At the HSE06 ΔSCF level, an O atom (bonded to 3 Zr at 2.04 to 2.48 Å; 2.4 Å from the defect's centre; 3.7 Å into the amorphous Hf0.5Zr0.5O2 from the SiO2/Hf0.5Zr0.5O2 interface nearest the channel's lower face) at an O vacancy (charge 0; 2.8 Å into the amorphous Hf0.5Zr0.5O2 from the SiO2/Hf0.5Zr0.5O2 interface nearest the channel's lower face) in a stack of Hf0.5Zr0.5O2/SiO2 on Si(001) (remark: atoms' shifts narrowly missed their lab check; one small model of the interface; includes this model's interface dipole) shows an O 1s XPS chemical shift from the mean line inside the amorphous SiO2 on the top face of the channel in the defect-free stack of -1.71 eV.
At the binary-encounter-Bethe (BEB) theory on Hartree-Fock orbitals with an ωB97M-V threshold level, gaseous Ni(CO)2(NCMe) (name: (acetonitrile)dicarbonylnickel) (remark: not checked against measurements; its ionization threshold is unsure) shows a Maxwellian electron-impact ionization rate coefficient at T_e = 2 eV of 3.5e-16 m³/s, a Maxwellian electron-impact ionization rate coefficient at T_e = 3 eV of 2.2e-15 m³/s, a Maxwellian electron-impact ionization rate coefficient at T_e = 5 eV of 1.3e-14 m³/s and a Maxwellian electron-impact ionization rate coefficient at T_e = 10 eV of 7.4e-14 m³/s.
At the DD-PBE0 on HSE06 geometries level, rhenium incorporated on the tin sublattice in tetragonal rutile SnO2 (charge +2, spin 1/2, about D2h symmetry, nucleus: O with 3 Sn at 2.06 to 2.07 Å, 3.61 Å from the atom with the most spin, mean of 4 alike) shows an isotropic ¹⁷O HFCC of -0.99 MHz, a ¹⁷O dipolar hyperfine coupling T (A∥ = a_iso + 2T) of -0.30 MHz, a ¹⁷O C_Q of 6.71 MHz and a spin density integrated over the atom's Voronoi cell of 0.001 electrons.
At the r²SCAN ΔSCF level, Cl on O's site next to Ga on Zr's site in monoclinic ZrO2 in P21/c (charge -2, on the O site with 3 Zr at 2.05 to 2.16 Å, atom: Zr with 6 O at 2.10 to 2.30 Å, 1 Ga at 2.87 Å and 1 Cl at 2.88 Å, 2.1 Å from the defect) (remark: such values missed their lab check, which had only other elements) shows a Zr 3d core-level binding energy shift from the defect-free crystal of -0.66 eV, a Zr 3d initial-state CLS vs. defect-free bulk of -0.20 eV and a ΔE_B(Zr 3d) due to final-state effects (vs. the pristine host) of -0.46 eV.
According to transition-state theory on r²SCAN+rVV10, the reaction O-AlH2(NMe3)* + NH3 → O-AlH(NH2)(NMe3)* + H2 (co-reactant's ligand exchange; following O-H* + AlH3(NMe3) → O-AlH2(NMe3)* + H2; the grafted Al is bonded to one O of the surface) on (101) face of α-cristobalite (SiO2) bearing 4.9 single silanols (≡Si–OH) per square nanometre (1.63 nm² cell) (remark: this method missed its lab check on barriers; a barrierless path may exist) has a log10 of the rate constant (s⁻¹) for reaction from the adsorbed state at 300 °C of 8.4 and a log10 of the rate constant (s⁻¹) for reaction from the adsorbed state at 400 °C of 9.0.
At the DD-PBE0 on HSE06 geometries level, Os on Mg's site in MgO in Fm-3m (charge +2, spin 1, about D4h symmetry, nucleus: Os with 6 O at 1.98 to 2.05 Å, part of the defect and with the most spin) (remark: transition-metal guests' couplings missed their lab check; much of the isotropic part may be the PAW potential's error; the PAW potential made test molecules' isotropic parts too large; the orbital term is left out, and may be large; the isotropic part lacks core polarization) shows an isotropic hyperfine interaction constant for the osmium-189 nucleus of -407 MHz.
At the DD-RSH-CAM level, interstitial Cr in rhombohedral YOF in R-3m (remark: a lower state may be missing; less sure for a partly filled d or f shell; a charge may not be stable; the host's gap may be too wide; this method missed its lab check) shows a (+/0) charge transition level above the VBM of 7.17 eV and a (+/0) charge transition level below the CBM of 1.35 eV.
According to TASK on r²SCAN geometries, cubic diamond (Fd-3m) with 3.12% substitution of C by As (dopant density 5.5×10²¹ cm⁻³) (periodic array of neutral dopants, at the undoped r2SCAN lattice, no spin-orbit coupling) (remark: not checked against measurements) has an E_F − E_C (rigid-band approximation, undoped host at the same electron concentration) of 0.674 eV and a g(E_F) of the undoped host in the rigid-band model at equal electron concentration of 1.4e+22 per eV per cm³.
According to r2SCAN, an O atom (bonded to 3 Ga at 1.84 to 2.14 Å) in amorphous ternary oxide containing indium and gallium in a mole ratio of 1 to 5 (defect-free, quenched sample 3) (remark: such values missed their lab check; a learned potential made the glass; the sign means little, as η is near 1) has a ¹⁷O NMR quadrupolar coupling parameter C_Q of 3.56 MHz and a η (EFG) of 0.99.
According to PBEsol at r²SCAN's lattice, the complex formed by strontium incorporated on the lanthanum sublattice and silicon incorporated on the lanthanum sublattice in hexagonal La2O3 (charge -2, C1 symmetry, local vibrational mode: the 2nd highest of 2, mainly a stretch of O-Si) (remark: its lab check passed, but had no case like this; the structure may be metastable in r2SCAN) has a harmonic vibrational frequency of 643 cm⁻¹.
At the HSE06 level, the complex formed by an interstitial lithium atom and manganese incorporated on the gallium sublattice in wurtzite GaN (charge +1, spin 2, about C1 symmetry, nucleus: Ga with 4 N at 1.88 to 2.00 Å and 1 Li at 2.33 Å, 3.39 Å from the atom with the most spin) (remark: the isotropic part lacks core polarization) shows a gallium-69 contact hyperfine constant of 21.8 MHz and a ⁶⁹Ga anisotropic hyperfine parameter b (A∥ = a + 2b) of 1.50 MHz.
According to TASK on r²SCAN geometries, AlN (hexagonal, P63mc) with 2.78% Si occupancy on the Al site (1.3×10²¹ cm⁻³) (periodic array of neutral dopants, at the undoped r2SCAN lattice, site symmetry m, no spin-orbit coupling) (remark: not checked against measurements; another form is close in energy, and other methods may prefer it; one dopant per cell can't show mixed charge states) has a host-band free-carrier density normalised to the dopant density of 0.00.
At the ωB97X-D3(BJ) level, the gas-phase reaction Ru(acac)2(CO) + SiH3NHSiH3 → RuH(N(SiH3)2)(acac)2(CO) (second reactant: a molecular model of an imide bridge; surface modeled: silicon nitride; acac: acetylacetonate) (remark: a species has a lower, rearranged form; the path may end in a higher isomer of the product) shows a charge on the ruthenium centre in the product by Hirshfeld partitioning of 0.55 e.
At the r²SCAN+rVV10 level, the reaction Si-CH3 + CH3OH → Si-OCH3 + CH4 of one molecule with one Si-CH3 bond in amorphous organosilicate dielectric (SiCOH) averaging 0.33 methyl groups per silicon atom (simulated as Si30C10O55H30) (at one 1.83 Å bond picked for a low transition state, with the attacked Si bonded to 3 O and 1 C, and the leaving C to 3 H and 1 Si at angles of 108°, 112° and 113° to the bond) (remark: not checked against measurements; the glass is a bond-switching model) shows an encounter complex energy relative to the infinitely separated molecule and glass of -0.51 eV.
At the r²SCAN + a Boltzmann size-effect model level, LuCu2 in No. 74 ((010) top surface, current along [100], single crystal with fully diffuse surfaces) (remark: not checked against measurements; its bulk resistivity comes from a calculation that missed its lab check) shows an electrical resistivity at T = 295 K for a square cross-section interconnect line with 5 nm width of 22.8 μΩ cm, an electrical resistivity at T = 295 K for a square cross-section interconnect line with 10 nm width of 17.7 μΩ cm and an electrical resistivity at T = 295 K for a square cross-section interconnect line with 20 nm width of 15.2 μΩ cm.
According to optB88-vdW//rev-vdW-DF2, the reaction CH3CH2OH* → CH3CH2O* + H* on Mo(110) precovered with 8.9 Cl per nm² (1.12 nm² cell) (remark: the same calculation in rev-vdW-DF2 missed its lab check on clean surfaces' barriers; it binds differently on the clean surface) has a ΔE_TS relative to the clean surface (gas-phase reference for both) of 1.19 eV.